{"formula": "tetragonal Fe₃MnHf₄", "sg": "P4/mmm, no. 123", "case": "at a pressure of 8 GPa", "xc": "DFT (PBEsol)", "calculated band-gap energy [eV]": 0.00}